First-principles data

Ag2Zn5Al [I4/mmm], started as I4mm / DFT-PBEsol / cell volume per atom: 14.9 Å³ per atom